Q: What does r2SCAN give for an O atom (bonded to 2 In and 1 Ga; 3.31 Å from the defect) at an O vacancy holding one H (charge -1; as H on metal; the missing O was bonded to 2 In and 1 Zn; nearest metals In at 1.9 Å, Zn at 2.2 Å, In at 2.2 Å, Ga at 3.3 Å and Ga at 3.6 Å) in a-InGaZnO<sub>4</sub> (remark: such values missed their lab check; a learned potential made the glass; it may ionize in a larger cell; metals trap two of the electrons, and in HSE06 such forms are almost never as stable as charge +1; includes a lasting rearrangement of the glass)?
A: The quadrupole coupling C_Q of ¹⁷O is 3.39 MHz and the field-gradient asymmetry η is 0.54.

Q: What does LAK on r²SCAN geometries give for an O atom (bonded to 3 In; 2.36 Å from the defect) at interstitial H (charge -1; as a hydroxyl; nearest metals In at 2.6 Å, In at 2.6 Å, In at 2.8 Å, Zn at 3.1 Å and In at 3.2 Å) in amorphous In-Ga-Zn oxide (In:Ga:Zn = 2:2:1) (remark: such values missed their lab check; a learned potential made the glass; metals trap two of the electrons, and in HSE06 such forms are almost never as stable as charge +1; includes a lasting rearrangement of the glass)?
A: The quadrupole coupling C_Q of ¹⁷O is 4.29 MHz.

Task: estimate the HSE06 on r²SCAN geometries result for an O atom (neighbours Zn at 1.86 Å (which has 4 O), Zn at 1.88 Å (4 O), In at 2.05 Å (5 O); 2.45 Å from the defect) at interstitial H (charge -1; as H on metal; nearest metals In at 1.9 Å, In at 2.1 Å, In at 3.0 Å, Zn at 3.3 Å and Ga at 3.6 Å) in amorphous InGaZnO_x (In/Ga/Zn molar ratio 4/2/3) (remark: such values missed their lab check; a learned potential made the glass; usually not the lowest form at this charge).
Answer: quadrupole coupling C_Q of ¹⁷O 5.36 MHz and field-gradient asymmetry η 0.34

Q: What does r2SCAN give for an O atom (bonded to 2 Ga and 1 Zn; to 1 In and 2 Ga without the defect; 3.09 Å from the defect) at an O vacancy (charge +2; the missing O was bonded to 1 In, 1 Ga and 2 Zn; nearest metals Zn at 1.8 Å, In at 2.3 Å, Zn at 2.5 Å, Zn at 3.0 Å and Ga at 3.1 Å) in amorphous InGaZnO_x (In/Ga/Zn molar ratio 1/1/2) (remark: such values missed their lab check; a learned potential made the glass; includes a lasting rearrangement of the glass)?
A: The quadrupole coupling C_Q of ¹⁷O is 4.50 MHz and the field-gradient asymmetry η is 0.76.

Q: What does r2SCAN give for an O atom (bonded to 3 In and 1 Ga at 1.89 to 2.36 Å) in amorphous In-Ga oxide (In:Ga = 3:1) (defect-free, quenched sample 2) (remark: such values missed their lab check; a learned potential made the glass)?
A: The quadrupole coupling C_Q of ¹⁷O is -2.45 MHz and the field-gradient asymmetry η is 0.78.

Task: estimate the r2SCAN result for an O atom (bonded to 2 In and 1 Ga; 2.94 Å from the defect) at an O vacancy (charge +2; the missing O was bonded to 4 In; nearest metals In at 2.4 Å, Ga at 2.4 Å, In at 2.6 Å, In at 2.7 Å and In at 2.7 Å) in amorphous InGaZnO_x (In/Ga/Zn molar ratio 3/1/1) (remark: such values missed their lab check; a learned potential made the glass; the structure isn't a minimum in HSE06).
Answer: quadrupole coupling C_Q of ¹⁷O -3.41 MHz and field-gradient asymmetry η 0.70

Task: estimate the LAK on r²SCAN geometries result for an O atom (bonded to 2 In and 2 Zn; 2.68 Å from the defect) at an O vacancy (charge 0; the missing O was bonded to 2 In and 1 Zn; nearest metals In at 1.7 Å, Zn at 2.0 Å, In at 2.2 Å, In at 3.1 Å and Zn at 3.8 Å) in indium zinc oxide (amorphous, 1 In per 1 Zn) (remark: such values missed their lab check; a learned potential made the glass).
Answer: quadrupole coupling C_Q of ¹⁷O 3.68 MHz

Task: estimate the r2SCAN result for an O atom (bonded to 2 In, 1 Ga and 1 Zn at 1.82 to 2.45 Å) in amorphous In-Ga-Zn oxide (In:Ga:Zn = 2:1:1) (defect-free, quenched sample 5) (remark: such values missed their lab check; a learned potential made the glass; the sign means little, as η is near 1).
Answer: quadrupole coupling C_Q of ¹⁷O 2.87 MHz and field-gradient asymmetry η 0.95

Task: estimate the r2SCAN result for an O atom (of a hydroxyl; neighbours Zn at 1.94 Å (which has 3 O), Zn at 2.01 Å (4 O), Zn at 2.15 Å (4 O); H at 0.994 Å; 0.99 Å from the defect) at interstitial H (charge +1; as a hydroxyl; nearest metals Zn at 2.4 Å, Zn at 2.5 Å, Zn at 2.5 Å, Zn at 2.6 Å and Ga at 2.8 Å) in amorphous In-Ga-Zn oxide (In:Ga:Zn = 1:3:6) (remark: such values missed their lab check; a learned potential made the glass).
Answer: quadrupole coupling C_Q of ¹⁷O -4.49 MHz and field-gradient asymmetry η 0.81

Task: estimate the r2SCAN result for an O atom (bonded to 2 In and 1 Ga; 2.92 Å from the defect) at an O vacancy holding one H (charge -1; as H on metal; the missing O was bonded to 3 In and 1 Ga; nearest metals In at 1.6 Å, In at 1.7 Å, In at 2.5 Å, In at 3.3 Å and In at 3.4 Å) in amorphous InGaZnO_x (In/Ga/Zn molar ratio 4/1/1) (remark: such values missed their lab check; a learned potential made the glass; it may ionize in a larger cell; metals trap two of the electrons, and in HSE06 such forms are almost never as stable as charge +1).
Answer: quadrupole coupling C_Q of ¹⁷O 4.50 MHz and field-gradient asymmetry η 0.58

Q: What does r2SCAN give for an O atom (bonded to 3 Zn; 3.12 Å from the defect) at interstitial H (charge -1; as a hydroxyl; nearest metals Zn at 2.5 Å, Ga at 2.6 Å, Zn at 2.6 Å, Zn at 2.6 Å and Zn at 2.6 Å) in gallium zinc oxide (amorphous, 1 Ga per 1 Zn) (remark: such values missed their lab check; a learned potential made the glass; it may ionize in a larger cell; metals trap two of the electrons, and in HSE06 such forms are almost never as stable as charge +1; includes a lasting rearrangement of the glass)?
A: The quadrupole coupling C_Q of ¹⁷O is 5.05 MHz and the field-gradient asymmetry η is 0.14.

Q: What does r²SCAN with semicore states give for an O atom (bonded to 2 In and 1 Ga at 1.81 to 2.18 Å) in amorphous InGaZnO_x (In/Ga/Zn molar ratio 1/3/2) (pristine, quenched model 2) (remark: such values missed their lab check; a learned potential made the glass)?
A: The quadrupole coupling C_Q of ¹⁷O is 3.66 MHz.

Q: What does r2SCAN give for an O atom (bonded to 4 In; 2.28 Å from the defect) at interstitial H (charge +1; as a hydroxyl; nearest metals In at 2.5 Å, In at 2.5 Å, In at 2.6 Å, In at 2.7 Å and In at 2.8 Å) in amorphous In2O3 (remark: such values missed their lab check; a learned potential made the glass)?
A: The quadrupole coupling C_Q of ¹⁷O is -2.70 MHz and the field-gradient asymmetry η is 0.72.

Task: estimate the HSE06 on r²SCAN geometries result for an O atom (bonded to 1 In, 1 Ga and 1 Zn; 3.86 Å from the defect) at interstitial H (charge -1; as a hydroxyl; nearest metals Zn at 2.5 Å, In at 2.6 Å, Ga at 2.6 Å, Zn at 2.6 Å and Zn at 2.7 Å) in amorphous InGaZnO_x (In/Ga/Zn molar ratio 2/1/2) (remark: such values missed their lab check; a learned potential made the glass; it may ionize in a larger cell; metals trap two of the electrons, and in HSE06 such forms are almost never as stable as charge +1).
Answer: quadrupole coupling C_Q of ¹⁷O 3.25 MHz

Task: estimate the r2SCAN result for an O atom (bonded to 3 In and 1 Zn; 3.06 Å from the defect) at interstitial H (charge -1; as a hydroxyl; nearest metals Zn at 2.6 Å, Ga at 2.6 Å, In at 2.8 Å, Ga at 2.9 Å and Zn at 3.3 Å) in amorphous InGaZnO_x (In/Ga/Zn molar ratio 3/2/1) (remark: such values missed their lab check; a learned potential made the glass; metals trap two of the electrons, and in HSE06 such forms are almost never as stable as charge +1; includes a lasting rearrangement of the glass).
Answer: quadrupole coupling C_Q of ¹⁷O 1.67 MHz and field-gradient asymmetry η 0.82